compound  space group  theory  remark  formation energy [eV/atom]
LiLaSe2  P-3m1  DFT (LDA)  doubtful: it includes the strain energy of another functional's geometry  -1.63
tetragonal Mg2Pd3Zn  #123  DFT-HSE06  -  -0.82
tetragonal ZrCoAl5  #123  AM05  -  -0.49
triclinic CdAlCl4  #2  HSE06+D3(BJ)  -  -1.47
monoclinic ordered In0.8Al0.2As0.6Sb0.4  #8  optPBE-vdW  doubtful: it includes the strain energy of another functional's geometry  -0.19
orthorhombic Ta2WTiC4  #65  DFT-r2SCAN  -  -0.65
tetragonal ZnRu2B2  #127  AM05  -  -0.21
cubic Rh6SnSb  #225  DFT-PBEsol  -  -0.25
rhombohedral BaMg2P2O8  #148  optB86b-vdW  doubtful: it includes the strain energy of another functional's geometry  -2.93
RuMo3CN  Imm2  SevenNet-0 (machine-learned potential)  -  -0.12
monoclinic SbSeBr  #11  vdW-DF3-opt2  -  -0.55
Mg2Cd3Se3S2  Cm  PET-OMat-S (machine-learned potential)  -  -0.90
tetragonal Ga4N2PAs  #121  DFT-HSE06  -  -0.21
tetragonal Co2Ni4AlGe5  #139  DFT-r2SCAN  -  -0.05
rhombohedral ordered ZnS0.8Se0.2  #160  DFT-HSE06  -  -0.95
monoclinic TiTa2NbC2  #6  DFT-r2SCAN  -  -0.71
orthorhombic SrLa2Al2  #65  r²SCAN+SOC  doubtful: it includes the strain energy of another functional's geometry  -0.29
trigonal MgYAl4  #164  WC  doubtful: it includes the strain energy of another functional's geometry  -0.28
trigonal Nb2WTiC4  #156  DFT-r2SCAN  -  -0.26
orthorhombic BiInSb2S6  #44  WC  doubtful: it relaxed to a cell whose proportions differ from the given one's by over 8%  -0.17
orthorhombic IrAl2  #71  MACE-MPA-0 (machine-learned potential)  -  -0.74
MgCd3SeTe3  Pmm2  MS-PBEl  -  -0.63
cubic LiZrIrNi  #216  DFT-PBEsol  -  -0.40
tetragonal Zr2InSn  #123  r²SCAN+SOC  -  -0.44
α-AuTi3  Pm-3m  DFT-r2SCAN  -  -0.26
HgBe3S2Se2  Pmm2  DFT-HSE06  -  -0.79
orthorhombic Na3Ba2CaP2Bi  #38  DFT-r2SCAN  -  -0.93
rhombohedral Cs2Rb2BeAs2  #166  DFT-PBEsol  -  -0.38
hexagonal Zr6NiIn2  #189  OFR2  -  -0.31
monoclinic ordered K0.25Na0.25Li0.5BeP  #12  vdW-DF-cx  doubtful: it includes the strain energy of another functional's geometry  -0.52
tetragonal LaCuOSe  #129  DFT-HSE06  -  -2.20
GaNbO4  F-43m  DFT-PBEsol  -  -2.30